DFT results

crystal & space group & case & functional & WF [eV] \\
\hline
Bi$_2$TiZr$_3$(101) surface & #71 & terminated by half a layer of Bi over Zr & r2SCAN & 3.93 \\
Al$_{12}$FeMn(011) surface & #38 & terminated by Al over Al, 2 Al, 2 Al, Al and Mn & r2SCAN & 4.21 \\
LaSb$_2$(101) surface & #64 & terminated by La over Sb & r2SCAN+rVV10 & 3.97 \\
NiPt3 & I4/mmm & (001) surface, ending in NiPt over 2 Pt & r2SCAN & 5.35 \\
Pt$_4$Rh(101) surface & #87 & terminated by Rh over Pt & r2SCAN & 4.82 \\
Ca$_2$PdPtZn(110) surface & #44 & terminated by Ca over PdPt & r2SCAN & 2.41 \\
OSe$_2$VY(001) surface & #12 & terminated by Se over Y & r2SCAN & 3.63 \\
LaP$_2$Rh$_2$(100) surface & #129 & terminated by LaP2Rh2 over LaP2Rh2 & r2SCAN & 3.85 \\